DFT results

| Crystal | System | Method | Remark | Result |
|---|---|---|---|---|
| H interstitial defect in a low-density amorphous InGaZnO4 network (4.75 g cm⁻³) | structure 3, 168 atoms per cell, EF = EC, μ = ½E(H2) | DFT-r2SCAN | a learned potential made the glass; not checked against measurements; includes a lasting rearrangement of the glass | ΔEf of OH adjacent to two trapped electrons at its lowest-energy site (q = -1) -0.04 eV |
| a-SiO2 with an OH site density of 4.1 sites/nm² | reaction [C2H3O2]* + HfCpCl3 → Cl* + [C2H3O2]Hf(C5H5)Cl2 (HfCpCl3 = trichloro(cyclopentadienyl)hafnium) at a full inhibitor layer of acetic acid (bound by AcOH + OH* → C2H3O2* + H2O; 3.4 per nm²), less one molecule per cell,, at a gas pressure of 10 Pa, in a 1.45 nm² simulation cell | transition-state theory on r2SCAN+rVV10 | not checked against measurements; an unconfirmed saddle; one patch of a glass that a learned potential made; the slab has a lower form; with estimated vibrations | log10 of net reaction events per site per second at 150 °C, disregarding competing reactions -2.9; log10 of net reaction events per site per second at 250 °C, disregarding competing reactions -2.6; log10 of net reaction events per site per second at 350 °C, disregarding competing reactions -2.3 |